First-principles data

HgBe3Te4 (I-42m)
functional: DFT (r2SCAN)
high-frequency dielectric constant ε∞ (r2SCAN): 8.14

Sc2TiO5 (Cmcm)
functional: DFT (r2SCAN)
high-frequency dielectric constant ε∞ (r2SCAN): 4.44

sodium tantalate (NaTaO3) (R3c)
functional: DFT (r2SCAN)
high-frequency dielectric constant ε∞ (r2SCAN): 4.61

cesium stannate (Cs2SnO3) (C2/m)
functional: DFT (r2SCAN)
high-frequency dielectric constant ε∞ (r2SCAN): 2.98

RhAlMgO4 (Imma)
functional: DFT (r2SCAN)
high-frequency dielectric constant ε∞ (r2SCAN): 4.45

InSbO3 (Pnma)
functional: DFT (r2SCAN)
high-frequency dielectric constant ε∞ (r2SCAN): 5.43

lithium calcium phosphate (LiCaPO4) (P6_3)
functional: DFT (r2SCAN)
high-frequency dielectric constant ε∞ (r2SCAN): 2.67

luzonite Ga3AlAs4 (P-43m)
functional: DFT (r2SCAN)
high-frequency dielectric constant ε∞ (r2SCAN): 10.59

tetragonal lanthanum vanadate
functional: DFT (r2SCAN)
high-frequency dielectric constant ε∞ (r2SCAN): 3.91

BaSn2F6·H2O (P-1)
functional: DFT (r2SCAN)
high-frequency dielectric constant ε∞ (r2SCAN): 2.81

corundum (aluminum oxide)
functional: DFT (r2SCAN)
high-frequency dielectric constant ε∞ (r2SCAN): 3.06
experiment: electronic permittivity = 3.1 (single crystal, 300 K)

AlSiPN4 (P2_1/m)
functional: DFT (r2SCAN)
high-frequency dielectric constant ε∞ (r2SCAN): 4.03

Ruddlesden-Popper ZrBa2O4
functional: DFT (r2SCAN)
high-frequency dielectric constant ε∞ (r2SCAN): 4.15

BiHfVO6 (P21212)
functional: DFT (r2SCAN)
high-frequency dielectric constant ε∞ (r2SCAN): 5.24

Sr3Zr2TiB6O18 (P-1)
functional: DFT (r2SCAN)
high-frequency dielectric constant ε∞ (r2SCAN): 3.37

N6H24Zn6RhF21 (R-3)
functional: DFT (r2SCAN)
high-frequency dielectric constant ε∞ (r2SCAN): 2.53